At the PBEsol on HSE06 geometries level, a complex of Cl at the O position and F at the O position in monoclinic ZrO2 (charge +1, spin 1/2, on the O site with 3 Zr at a mean 2.09 Å and the O site with 3 Zr at a mean 2.09 Å, about C1 symmetry, nucleus: Zr with 7 O at 2.05 to 2.26 Å, 3.23 Å from the atom with the most spin) (remark: not checked against measurements) shows a ⁹¹Zr quadrupole coupling constant CQ of -31.9 MHz.

According to DD-PBE0 on HSE06 geometries, a complex of La at the Zr position and Sr at the Hf position in ZrHfO4 (Pc) (polar orthorhombic phase, Hf and Zr in alternate (001) planes, charge 0, spin 1/2, about C1 symmetry, nucleus: Zr with 7 O at 2.11 to 2.19 Å, 2.14 Å from the atom with the most spin) (remark: the defect's images may have set the spin's place) has a ⁹¹Zr quadrupole coupling constant CQ of 9.92 MHz and a Voronoi spin population of the atom of -0.006 electrons.